Relaxed structures from a DFT study of the aqueous cleavage of the Si-N bond of Si(NHSiH3)(NH2)2-NHSiH3 (a cluster model of silicon nitride) by water (helped by NH3); 3 further explicit waters

They can include metastable forms and fragments. Learned potentials proposed many of the starting structures.

The reactants' complex (23 H, 5 N, 4 O and 3 Si atoms, singlet), relaxed in B3LYP-D4 in a continuum of water:
35
pbc="F F F"
N 0.602 -0.773 0.81
Si -0.823 -1.05 -0.136
N -1.063 0.454 -0.955
N -0.794 -2.241 -1.379
Si -1.158 -3.925 -1.233
N -1.994 -1.615 0.996
Si -2.062 -1.526 2.723
O 1.224 0.725 -2.685
N 0.508 3.741 -1.388
O 3.054 0.733 -0.548
O 0.308 1.529 2.386
O 2.079 2.916 0.725
H 1.419 -0.424 0.302
H 0.903 -1.54 1.411
H -1.854 0.511 -1.597
H -1.03 1.304 -0.392
H -0.395 -1.953 -2.273
H -0.749 -4.593 -2.494
H -2.609 -4.173 -1.016
H -0.437 -4.558 -0.097
H -2.869 -1.932 0.572
H -3.099 -2.478 3.193
H -0.75 -1.895 3.309
H -2.416 -0.175 3.238
H 0.406 0.648 -2.135
H 1.942 0.725 -2.015
H 0.642 3.012 -2.095
H -0.493 3.771 -1.18
H 0.746 4.634 -1.824
H 4.006 0.824 -0.695
H 1.464 2.495 1.368
H 0.631 1.339 3.28
H 0.394 0.667 1.892
H 1.489 3.263 -0.01
H 2.778 1.557 -0.06

The products' complex (23 H, 5 N, 4 O and 3 Si atoms, singlet), relaxed in B3LYP-D4 in a continuum of water:
35
pbc="F F F"
N 0.004 0.459 -2.144
Si 1.488 -0.447 -1.093
N 2.29 1.098 -1.055
N 0.305 -0.828 0.134
Si 0.403 -2.131 1.252
N 0.754 2.423 1.28
Si 0.507 1.538 2.751
O -3.04 0.218 0.627
N -2.83 -1.858 -1.155
O 1.583 -1.458 -2.45
O 2.778 -1.323 -0.295
O -1.541 2.339 -0.383
H 0.351 0.896 -3.002
H -0.693 -0.23 -2.436
H 2.046 1.853 -1.691
H 3.284 1.123 -0.844
H -0.605 -0.376 0.099
H 1.43 -1.954 2.312
H -0.918 -2.234 1.93
H 0.674 -3.446 0.607
H 1.082 3.383 1.401
H 0.265 2.531 3.83
H 1.664 0.688 3.14
H -0.683 0.657 2.655
H 1.323 1.967 0.55
H -2.962 -0.565 -0.004
H -2.598 -0.067 1.441
H -3.346 -2.7 -0.887
H -1.853 -2.136 -1.272
H 2.282 -2.121 -2.36
H -3.172 -1.588 -2.08
H 3.095 -0.921 0.525
H -0.503 1.185 -1.61
H -2.085 1.603 -0.015
H -0.778 2.425 0.244

An intermediate (23 H, 5 N, 4 O and 3 Si atoms, singlet), relaxed in B3LYP-D4 in a continuum of water:
35
pbc="F F F"
N 0.599 -1.647 -0.378
Si 0.967 0.06 -0.619
N 2.433 -0.248 0.879
N 2.275 0.555 -1.664
Si 2.098 0.95 -3.33
N 0.265 1.216 0.487
Si -1.074 2.225 0.107
O -1.165 -1.911 1.793
N -0.381 -0.048 3.705
O -0.215 0.345 -1.847
O -3.417 -1.166 0.546
O -2.414 -1.393 -2.001
H -0.521 -1.802 1.038
H 0.09 -2.094 -1.14
H 3.15 -0.925 0.602
H 2.02 -0.599 1.748
H 3.222 0.627 -1.301
H 1.564 -0.155 -4.17
H 1.268 2.154 -3.604
H 3.468 1.254 -3.84
H 0.673 1.37 1.405
H -2.347 1.504 -0.157
H -0.85 3.149 -1.038
H -1.313 3.08 1.307
H -0.879 -1.245 2.484
H 2.926 0.617 1.118
H -2.598 -1.417 1.063
H 0.624 0.132 3.642
H -0.572 -0.304 4.677
H -0.984 -0.259 -1.899
H -0.847 0.847 3.54
H -3.495 -0.206 0.662
H 1.349 -2.273 -0.09
H -3.088 -1.07 -2.618
H -2.831 -1.32 -1.105

An intermediate (23 H, 5 N, 4 O and 3 Si atoms, singlet), relaxed in B3LYP-D4 in a continuum of water:
35
pbc="F F F"
N -0.123 -1.284 0.813
Si 0.432 -0.103 -0.403
N -0.239 1.539 -0.383
N 1.887 0.385 0.632
Si 2.408 0.008 2.21
N 1.49 -0.651 -1.698
Si 3.172 -0.947 -1.514
O -1.073 -0.531 -1.448
N -3.416 0.043 -0.246
O -1.31 0.836 -3.756
O -2.2 1.856 1.565
O -1.447 -0.362 3.048
H -0.813 -1.956 0.479
H 0.62 -1.822 1.26
H -0.796 1.815 -1.191
H 0.424 2.281 -0.172
H 2.345 1.226 0.278
H 3.791 0.52 2.426
H 1.578 0.569 3.323
H 2.425 -1.465 2.44
H 1.072 -0.957 -2.574
H 3.543 -1.892 -0.425
H 4.029 0.261 -1.363
H 3.617 -1.598 -2.787
H -3.156 0.755 0.476
H -1.076 -1.461 -1.716
H -3.825 -0.778 0.211
H -2.52 -0.23 -0.764
H -4.101 0.437 -0.897
H -1.198 0.328 -2.905
H -0.411 1.097 -4.003
H -1.976 1.162 2.228
H -1.448 1.787 0.904
H -0.938 -0.68 2.236
H -0.767 -0.187 3.715

An intermediate (23 H, 5 N, 4 O and 3 Si atoms, singlet), relaxed in B3LYP-D4 in a continuum of water:
35
pbc="F F F"
N -1.172 0.954 1.152
Si -0.705 0.111 -0.304
N -2.633 -0.587 -0.366
N -0.921 0.931 -1.84
Si -0.375 0.364 -3.37
N 1.169 0.881 -0.103
Si 1.433 2.54 -0.691
O -0.142 -1.39 -0.361
N 1.933 0.42 2.677
O -1.035 -1.042 3.239
O 2.274 -1.924 -1.137
O -0.756 -3.16 1.423
H -0.581 1.69 1.531
H -2.147 1.222 1.274
H -3.36 0.128 -0.465
H -2.87 -1.143 0.461
H -1.707 1.581 -1.882
H -0.478 1.461 -4.367
H 1.04 -0.071 -3.264
H -1.144 -0.796 -3.909
H 1.775 0.229 -0.618
H 2.63 3.093 -0.006
H 1.683 2.517 -2.146
H 0.264 3.376 -0.351
H 0.037 -3.701 1.55
H 2.015 1.245 3.275
H 1.165 -0.142 3.053
H 2.791 -0.121 2.806
H 1.472 0.761 0.899
H -1.083 -0.332 2.551
H -0.927 -1.861 2.705
H 1.317 -1.74 -0.849
H -2.723 -1.211 -1.171
H 2.268 -1.799 -2.097
H -0.507 -2.485 0.702
